Simulation summary

compound	system	functional	remark	binding energy Eb of the aluminum 2p3/2 level with respect to the vacuum level of the surface without adsorbates (calibrated to one measured line) [eV]
bare alpha-Al2O3 (0001)	surface Al atom (bonded to 3 O and H; 0.3 Å above the adsorbate-free surface's top heavy atom; one of 2 alike) beside reacted SiH4 (split into SiH3 (on Al and O) and H (on Al)), at a coverage of 0.73/nm²	HSE06 ΔSCF on r²SCAN+rVV10 geometries	its lab check passed, but had no case like this; its calibration, in a metal, may not carry over; other products may be lower	78.62